First-principles data

- Ru in P63/mmc, #194, fully relaxed (11-22)[11-2-3] shear deformation: RPBE shear component of the Cauchy stress at an imposed shear strain of 19.2% 20.7 GPa, shear component of the Cauchy stress at an imposed shear strain of 21% 19.1 GPa
- C in Fd-3m, #227, fully relaxed (110)[001] shear deformation: r²SCAN shear component of the Cauchy stress at an imposed shear strain of 1.4% 8.26 GPa, shear component of the Cauchy stress at an imposed shear strain of 3.5% 20.6 GPa, shear component of the Cauchy stress at an imposed shear strain of 7% 40.5 GPa, shear component of the Cauchy stress at an imposed shear strain of 10.5% 59.2 GPa, shear component of the Cauchy stress at an imposed shear strain of 14% 75.6 GPa, shear component of the Cauchy stress at an imposed shear strain of 17.5% 87.5 GPa
- Ga2O3 in C2/m, #12, isostructural with β-Ga2O3, a > c > b, 104° between a and c, shear plane (001), shear direction [010], remaining stresses relaxed: r²SCAN shear component of the Cauchy stress at an imposed shear strain of 14% 1.41 GPa
- Si in Fd-3m, #227, periodically ordered alloy containing 1 Se_Si per 16 Si lattice sites, Si15Se (F-43m), uncharged cell, pure shear stress on (111) along [11-2], other stresses zero: r²SCAN shear component of the Cauchy stress at an imposed shear strain of 21% 5.20 GPa, shear component of the Cauchy stress at an imposed shear strain of 24.5% 5.92 GPa, shear component of the Cauchy stress at an imposed shear strain of 28% 6.62 GPa, shear component of the Cauchy stress at an imposed shear strain of 31.5% 7.21 GPa, shear component of the Cauchy stress at an imposed shear strain of 35% 7.44 GPa, shear component of the Cauchy stress at an imposed shear strain of 36.8% 7.33 GPa
- AlN in P63mc, ordered alloy with Sc on 1 of 6 Al sites, wurtzite structure, neutral Al5ScN6 cell of symmetry P31m, in shear on (10-10) along [-12-10], other stresses relaxed: r²SCAN shear component of the Cauchy stress at an imposed shear strain of 21% 14.7 GPa, shear component of the Cauchy stress at an imposed shear strain of 22.3% 14.8 GPa, shear component of the Cauchy stress at an imposed shear strain of 24.5% 14.6 GPa, shear component of the Cauchy stress at an imposed shear strain of 28% 13.3 GPa
- La2O3 in P-3m1, #164, A-type structure, in shear on (0001) along [-12-10], other stresses relaxed: r²SCAN (remark: the indices depend on the axes' setting, which may be turned 180° about c from the usual one) shear component of the Cauchy stress at an imposed shear strain of 21% 5.04 GPa
- Nb in Im-3m, #229, fully relaxed (123)[11-1] shear deformation: PBEsol shear component of the Cauchy stress at an imposed shear strain of 1.4% 0.52 GPa, shear component of the Cauchy stress at an imposed shear strain of 3.5% 1.05 GPa, shear component of the Cauchy stress at an imposed shear strain of 5.2% 1.58 GPa, shear component of the Cauchy stress at an imposed shear strain of 7% 2.29 GPa, shear component of the Cauchy stress at an imposed shear strain of 10.5% 3.81 GPa, shear component of the Cauchy stress at an imposed shear strain of 14% 5.62 GPa
- HfN in Fm-3m, #225, fully relaxed (001)[110] shear deformation: r²SCAN shear component of the Cauchy stress at an imposed shear strain of 1.4% 1.87 GPa, shear component of the Cauchy stress at an imposed shear strain of 3.5% 4.72 GPa, shear component of the Cauchy stress at an imposed shear strain of 7% 9.46 GPa, shear component of the Cauchy stress at an imposed shear strain of 10.5% 14.3 GPa, shear component of the Cauchy stress at an imposed shear strain of 14% 19.2 GPa, shear component of the Cauchy stress at an imposed shear strain of 17.5% 23.6 GPa